DFT results

monoclinic TiHf2SiGe (Cm, #8) | rev-vdW-DF2 (remark: doubtful: it includes the strain energy of another functional's geometry) | E_mix (ref. Hf2TiSi2 and Hf2TiGe2, both C2/m): 3.911 meV/atom